DFT results

According to r²SCAN+rVV10, the reaction Si-H + CH3OH → Si-OCH3 + H2 of one molecule with one Si-H bond in hydrogenated amorphous silicon carbonitride (SiCN:H) with 39% H (modelled as Si36N22C28H54) (at one 1.49 Å bond picked as typical, with the attacked Si bonded to 1 H, 2 N and 1 C, and the leaving H to 1 Si, in the product) (remark: the glass is a bond-switching model) has a Si···O separation of the attacked centre and the guest molecule's O of 1.64 Å.